r2SCAN+rVV10//rev-vdW-DF2 gives the H2 adsorbate on Mo(321) precovered with acetylacetonate (acac) at an areal density of 2.4 nm⁻² (1.67 nm² cell, acac: acetylacetonate) (remark: the same calculation in rev-vdW-DF2 missed its lab check on clean surfaces; it may split as it lands; the clean surface's cell may differ in width) an E_ads − E_ads(clean surface), positive if weaker of 0.10 eV.